According to r2SCAN, LiTaFeSn [F-43m, No. 216] has a computed bandgap of 1.16 eV. According to CAM-B3LYP, ZnCd5SeSTe4 [P3m1, No. 156] (1:1 superlattice) has a computed bandgap of 3.55 eV. According to HSE06, CuAgSc2S4 [P2221] (2 + 2 superlattice) has a computed bandgap of 2.45 eV. At the PBEsol level, CrFeIrPt [Pmm2, No. 25] (2:2 superlattice) (remark: not the ground state; doubtful) shows a computed bandgap of 0.00 eV. At the optB88-vdW level, CaCuAuSn2 [P2/c, No. 13] (2:2 superlattice) shows a computed bandgap of 0.00 eV. According to r2SCAN, KTiO3 [C2/m, No. 12] has a computed bandgap of 2.17 eV. According to HSE06, ordered TiTa0.5Nb0.5Bi [P4mm, No. 99] (1:1 superlattice) has a computed bandgap of 0.00 eV. At the HSE06 level, MgYCuP2 [P3m1] shows a computed bandgap of 0.82 eV. According to PBEsol, InBiTeSe [P3m1, No. 156] (3:3 superlattice) has a computed bandgap of 0.00 eV. According to HSEsol, MgLa2CN [Cmmm] (1 + 1 superlattice) has a computed bandgap of 0.00 eV. According to GW (G₀W₀@r2SCAN), ordered Mg0.5Cd0.5S [I-42d, No. 122] has a computed bandgap of 3.73 eV. At the HISS+SOC level, VPdIr4 [C2/m, No. 12] shows a computed bandgap of 0.00 eV.